Calculations on trigonal Hf1 N3 Y2 [P-3m1] with r²SCAN yield a reflectivity for light of wavelength 450 nm of 15 %, a reflectivity for light of wavelength 550 nm of 2 %, a reflectivity for light of wavelength 633 nm of 51 % and a reflectivity for light of wavelength 650 nm of 61 %. With r²SCAN, we obtain for orthorhombic Mg2 Mn1 Ni2 [Immm] an imaginary dielectric function ε2 (interband only) at 0.5 eV of 45, an imaginary dielectric function ε2 (interband only) at 0.75 eV of 37, an imaginary dielectric function ε2 (interband only) at 1 eV of 35, an imaginary dielectric function ε2 (interband only) at 1.25 eV of 27, an imaginary dielectric function ε2 (interband only) at 1.5 eV of 21 and an imaginary dielectric function ε2 (interband only) at 2 eV of 17. With r²SCAN, we obtain for tetragonal As2 Cu1 Pd1 Sr1 [P4/nmm] a mean atoms-in-molecules (AIM) basin volume for Sr of 17.9 Å3, a mean atoms-in-molecules (AIM) basin volume for Pd of 19.5 Å3, a mean atoms-in-molecules (AIM) basin volume for Cu of 14.4 Å3 and a mean atoms-in-molecules (AIM) basin volume for As of 22.2 Å3. Calculations on Laves phase RbBi2 with r²SCAN+rVV10 yield a L* value of 94, a CIELAB red-green coordinate a* of 0.00, a color parameter b* of 7 and a chroma C* of 7. Calculations on monoclinic C6 Cl2 N2 S2 Se2 [P21/c] with r²SCAN+rVV10 yield a bulk modulus B0 of 20 GPa. Calculations on tetragonal Fe1 Mo1 Ni14 [P4/mmm] with r²SCAN yield a net magnetization of 0.73 T and a degree of spin polarisation at the Fermi energy of -75 %. Calculations on monoclinic Ba1 Fe1 O8 P2 [C2/m] with r²SCAN+U yield a fractional change in magnetic moment per fractional change in volume of 0.56 and a bulk modulus of 49.5 GPa. With r²SCAN shifted to the HSE06 gap, we obtain for K2PdTe3O12 [R-3m] a RI at 589 nm (polarization ⊥ c) of 2.07 and a refractive index along the c axis at 589 nm of 2.11.